| compound | symmetry | functional | V/N [Å3/atom] |
|---|---|---|---|
| KLaHf2O6 | Amm2 | SevenNet-l3i5 (machine-learned potential) | 14.1 |